We ran PET-OMAD-S (machine-learned potential) on ordered Mg0.5Cd0.5S0.5Te0.5 [P3m1, No. 156] ((0001)-plane biaxial strain: +1%) (remark: without LO-TO splitting) and found that its highest optical phonon frequency at Γ is 336 1/cm.
When PtCo3GeSi3 [Pm, No. 6] (+2.4% biaxial strain in (001), no Poisson relaxation) is calculated with r²SCAN, the calculated E_gap is 0.00 eV.